DFT results

* clean Pd(111) single-crystal surface, ordered monolayer of the amine C4H11N (R-NH2 → RNH2*, R = butyl), 3.81 molecules/nm², 1 per cell: optB88-vdW on rev-vdW-DF2 geometries (remark: not checked against measurements; r2SCAN+rVV10's magnetism here may be an artefact) reaction energy per molecule (from the uncoated surface and the gas, negative if favourable) -1.38 eV